DFT results

[HSE06] Hf2SeS [Imma]: Debye temperature derived from elastic moduli = 334.2 K
[PET-OMAD-S (machine-learned potential)] Al2Ga2P3Sb [C2]: Debye temperature derived from elastic moduli = 383.8 K
[PBEsol] CoSnCl6 [R-3]: Debye temperature derived from elastic moduli = 285.7 K
[PBEsol] ZnCdMgTe3 [P6_3mc]: Debye temperature derived from elastic moduli = 178.9 K
[PET-OMAD-S (machine-learned potential)] NiAl (nickel monoaluminide) [C2/m]: Debye temperature derived from elastic moduli = 500.5 K
[PBEsol] Ir5W3 [Amm2]: Debye temperature derived from elastic moduli = 430.0 K
[PBEsol] PdPtTi2 [P4/mmm]: Debye temperature derived from elastic moduli = 361.9 K
[LDA] SnGe3Si6 [Imm2]: Debye temperature derived from elastic moduli = 445.2 K
[PBEsol] AlMo5 [Cmmm]: Debye temperature derived from elastic moduli = 436.2 K
[AM05] Bi2Ca2Sr2S [I4/mmm]: Debye temperature derived from elastic moduli = 225.6 K
[HSE06] HgPt2La2 [Immm]: Debye temperature derived from elastic moduli = 182.1 K
[PBEsol] In3Hg2CdSb3O3 [Cm]: Debye temperature derived from elastic moduli = 135.3 K